Computed values

When Heusler SnPd2Yb is calculated with r²SCAN, the interband ε2 at 0.5 eV is 51, the interband ε2 at 0.75 eV is 29, the interband ε2 at 1 eV is 14, the interband ε2 at 1.25 eV is 11, the interband ε2 at 1.5 eV is 14 and the interband ε2 at 2 eV is 13.
When tetragonal Zn4Ba2GeSi3 (P-4m2, No. 115) is calculated with r²SCAN, the interband ε2 at 0.5 eV is 52, the interband ε2 at 0.75 eV is 24, the interband ε2 at 1 eV is 13, the interband ε2 at 1.25 eV is 7.9, the interband ε2 at 1.5 eV is 8.1 and the interband ε2 at 2 eV is 18.
When orthorhombic Ga3Pd2Sr (Cmcm, No. 63) is calculated with r²SCAN, the interband ε2 at 3 eV is 10 and the interband ε2 at 5 eV is 5.5.
When Ni4AuS8 (F-43m) is calculated with r²SCAN, the interband ε2 at 0.5 eV is 7.6, the interband ε2 at 0.75 eV is 15, the interband ε2 at 1 eV is 33, the interband ε2 at 1.25 eV is 29, the interband ε2 at 1.5 eV is 23 and the interband ε2 at 2 eV is 16.
We ran r²SCAN on orthorhombic Pt6MoTa (Pmm2, No. 25) and found that its interband ε2 at 0.5 eV is 47, its interband ε2 at 0.75 eV is 46, its interband ε2 at 1 eV is 44, its interband ε2 at 1.25 eV is 41, its interband ε2 at 1.5 eV is 38 and its interband ε2 at 2 eV is 33.
When tetragonal Al5IrCa (P4/mmm, No. 123) is calculated with r²SCAN, the interband ε2 at 3 eV is 11 and the interband ε2 at 5 eV is 11.
When tetragonal AlMnCr2 (P4mm, No. 99) is calculated with r²SCAN, the interband ε2 at 3 eV is 19 and the interband ε2 at 5 eV is 8.7.
We ran r²SCAN on La3Cu2Zn2As4 (P-3m1) and found that its interband ε2 at 0.5 eV is 5.1, its interband ε2 at 0.75 eV is 2.9, its interband ε2 at 1 eV is 4.8, its interband ε2 at 1.25 eV is 9.9, its interband ε2 at 1.5 eV is 15 and its interband ε2 at 2 eV is 12.
We ran r²SCAN on tetragonal Co3P2 (P-4m2, No. 115) and found that its interband ε2 at 0.5 eV is 52, its interband ε2 at 0.75 eV is 25, its interband ε2 at 1 eV is 21, its interband ε2 at 1.25 eV is 19, its interband ε2 at 1.5 eV is 25 and its interband ε2 at 2 eV is 27.
When monoclinic Ni2NbS3 (P2_1/m, No. 11) is calculated with r2SCAN+rVV10, the interband ε2 at 3 eV is 11 and the interband ε2 at 5 eV is 4.0.
We ran r²SCAN on PdAg2Zn4 (P2/m) and found that its interband ε2 at 0.5 eV is 102, its interband ε2 at 0.75 eV is 65, its interband ε2 at 1 eV is 37, its interband ε2 at 1.25 eV is 23, its interband ε2 at 1.5 eV is 16 and its interband ε2 at 2 eV is 11.
We ran r²SCAN on monoclinic Ga2Zn8Ag (C2/m, No. 12) and found that its interband ε2 at 3 eV is 11 and its interband ε2 at 5 eV is 1.9.
When monoclinic Zr3MgY2N6 (C2/m, No. 12) is calculated with r²SCAN, the interband ε2 at 0.5 eV is 5.0, the interband ε2 at 0.75 eV is 13, the interband ε2 at 1 eV is 4.6, the interband ε2 at 1.25 eV is 2.0, the interband ε2 at 1.5 eV is 1.1 and the interband ε2 at 2 eV is 0.57.
We ran r²SCAN on Ir2CuZn3 (Cmmm) and found that its interband ε2 at 3 eV is 12 and its interband ε2 at 5 eV is 7.2.
When Cu3MoS4 (P-43m) is calculated with r²SCAN, the interband ε2 at 0.5 eV is 3.0, the interband ε2 at 0.75 eV is 3.9, the interband ε2 at 1 eV is 1.1, the interband ε2 at 1.25 eV is 0.32, the interband ε2 at 1.5 eV is 0.09 and the interband ε2 at 2 eV is 2.6.
We ran r²SCAN on tetragonal AgPd3Ti2 (P4mm, No. 99) and found that its interband ε2 at 0.5 eV is 34, its interband ε2 at 0.75 eV is 21, its interband ε2 at 1 eV is 19, its interband ε2 at 1.25 eV is 17, its interband ε2 at 1.5 eV is 19 and its interband ε2 at 2 eV is 20.
When tetragonal Zn5La2Si3 (P-4m2, No. 115) is calculated with r²SCAN, the interband ε2 at 0.5 eV is 96, the interband ε2 at 0.75 eV is 65, the interband ε2 at 1 eV is 44, the interband ε2 at 1.25 eV is 45, the interband ε2 at 1.5 eV is 35 and the interband ε2 at 2 eV is 28.
We ran r²SCAN on Ag4Au2Ga (Cmmm) and found that its interband ε2 at 3 eV is 5.5 and its interband ε2 at 5 eV is 3.9.
When orthorhombic Mg4LaCa (Imm2, No. 44) is calculated with r²SCAN, the interband ε2 at 0.5 eV is 82, the interband ε2 at 0.75 eV is 69, the interband ε2 at 1 eV is 48, the interband ε2 at 1.25 eV is 25, the interband ε2 at 1.5 eV is 18 and the interband ε2 at 2 eV is 10.
When SrLa2Ag2 (P4/mbm) is calculated with r²SCAN, the interband ε2 at 3 eV is 6.4 and the interband ε2 at 5 eV is 4.3.
We ran r²SCAN on monoclinic Mn2Y2C3 (C2/m, No. 12) and found that its interband ε2 at 0.5 eV is 28, its interband ε2 at 0.75 eV is 38, its interband ε2 at 1 eV is 21, its interband ε2 at 1.25 eV is 17, its interband ε2 at 1.5 eV is 18 and its interband ε2 at 2 eV is 17.
When tetragonal Rh4Ni2Hf2B (I4/mmm, No. 139) is calculated with r²SCAN, the interband ε2 at 0.5 eV is 26, the interband ε2 at 0.75 eV is 22, the interband ε2 at 1 eV is 14, the interband ε2 at 1.25 eV is 21, the interband ε2 at 1.5 eV is 30 and the interband ε2 at 2 eV is 28.
We ran r²SCAN on ErFe4B (P6/mmm) and found that its interband ε2 at 3 eV is 14 and its interband ε2 at 5 eV is 6.8.
When rhombohedral AuAgPtPd (R3m, No. 160) is calculated with r²SCAN, the interband ε2 at 3 eV is 9.0 and the interband ε2 at 5 eV is 4.7.
When AgGaSn3 (C2/m) is calculated with r²SCAN, the interband ε2 at 0.5 eV is 104, the interband ε2 at 0.75 eV is 81, the interband ε2 at 1 eV is 71, the interband ε2 at 1.25 eV is 54, the interband ε2 at 1.5 eV is 43 and the interband ε2 at 2 eV is 27.
We ran r²SCAN on Pt3Cu2 (P-3m1) and found that its interband ε2 at 0.5 eV is 88, its interband ε2 at 0.75 eV is 59, its interband ε2 at 1 eV is 39, its interband ε2 at 1.25 eV is 28, its interband ε2 at 1.5 eV is 21 and its interband ε2 at 2 eV is 17.
We ran r2SCAN+rVV10 on monoclinic BiGaIn3 (P2_1/m, No. 11) and found that its interband ε2 at 0.5 eV is 133, its interband ε2 at 0.75 eV is 103, its interband ε2 at 1 eV is 84, its interband ε2 at 1.25 eV is 73, its interband ε2 at 1.5 eV is 56 and its interband ε2 at 2 eV is 36.
When tetragonal Sn3Zn4Ca (P4/mmm, No. 123) is calculated with r²SCAN, the interband ε2 at 0.5 eV is 54, the interband ε2 at 0.75 eV is 43, the interband ε2 at 1 eV is 34, the interband ε2 at 1.25 eV is 41, the interband ε2 at 1.5 eV is 26 and the interband ε2 at 2 eV is 22.
We ran r2SCAN+rVV10 on MgInBi2 (P4/mmm) and found that its interband ε2 at 3 eV is 15 and its interband ε2 at 5 eV is 3.8.
When orthorhombic Zn5Pd4Ca2 (Fmmm, No. 69) is calculated with r²SCAN, the interband ε2 at 0.5 eV is 75, the interband ε2 at 0.75 eV is 47, the interband ε2 at 1 eV is 52, the interband ε2 at 1.25 eV is 33, the interband ε2 at 1.5 eV is 22 and the interband ε2 at 2 eV is 11.
When tetragonal GaAuPd2 (P4/mmm, No. 123) is calculated with r²SCAN, the interband ε2 at 3 eV is 7.9 and the interband ε2 at 5 eV is 5.4.
When monoclinic Ti2BiSe6 (C2/m, No. 12) is calculated with r2SCAN+rVV10, the interband ε2 at 3 eV is 8.6 and the interband ε2 at 5 eV is 9.8.